First-principles data

Calculations on LaCuSTe (space group P2₁/c) with HSE06 hybrid DFT yield a heat of formation of -1.53 eV per atom.
With PET-MAD-S 1.6+D3(BJ) (machine-learned potential), we obtain for ZnSnS3 (space group R-3) a polycrystalline shear modulus in the Voigt-Reuss-Hill approximation of 16.75 GPa, a Hill-averaged Young's modulus of 44.41 GPa, an elastic constant C11 of 137.3 GPa, an elastic constant C12 of 58.42 GPa, an elastic constant C13 of 15.67 GPa and an elastic constant C33 of 34.13 GPa.
With PET-OMat-S (machine-learned potential), we obtain for NbWAl₆ (space group C2/m) a bulk modulus K of 133 GPa.
Calculations on FeRu₄CoAl₆ (space group Amm2) with r2SCAN meta-GGA (remark: not the ground state) yield a volume per atom of 12.9 A^3/atom.
Calculations on a bismuth-for-germanium substitution in Cu₇Ge (space group Fm-3m) (1/4 substitution) with r2SCAN meta-GGA (remark: doubtful) yield an energy of substitution of 1.68 eV.
With SevenNet-l3i5 (machine-learned potential), we obtain for Hf3Zr3TiN7 (space group I4mm) an elastic constant C44 of 95.99 GPa and a VRH Poisson's ratio of 0.292.
With r2SCAN meta-GGA, we obtain for Ba₅Zn₃Cd₃ (space group P-6m2) a density of states within about 0.4 eV of the Fermi energy of 0.866 states/eV per atom and an enthalpy of mixing ΔH_mix from the P-6m2 end members Ba₅Zn₆ and Ba₅Cd₆ of -7.187 meV per atom.
With HSE06 hybrid DFT, we obtain for a neutral Y interstitial in Y4AsSe3 (space group Pm-3m) (32-atom cell, from the pure elements) (remark: doubtful: it includes the strain energy of another functional's geometry) a formation energy E_f of 5.97 eV.
Calculations on a LuHOSe(010) slab (space group P2₁/m) (5.8-Å-thick slab) with TASK yield an ionization energy of 4.89 eV.
Calculations on ScPt5 (space group P6/mmm) with GGA-PBEsol yield a heat of formation of -0.47 eV per atom.
With GGA-PBEsol, we obtain for a selenium-for-oxygen substitution in Cs₃PtO₄ (space group I4/mmm) (1/16 substitution) (remark: doubtful: the cell isn't fully relaxed) a density of states within about 0.4 eV of the Fermi energy of 0.977 states/eV per atom.
Calculations on a Mg₂Ir₃Zn₃(010) slab (space group Amm2) (5.9-Å-thick slab) with HSE06 hybrid DFT (remark: doubtful: it includes the strain energy of another functional's geometry) yield a γ_surf of 1.64 J/m².